Simulation summary

formula & method & remark & ε(0) \\
\hline
non-crystalline Si$_{0.74}$Y$_{0.17}$Al$_{0.09}$O$_{0.43}$N$_{0.96}$ & r2SCAN meta-GGA & a learned potential made the glass & 10.0 \\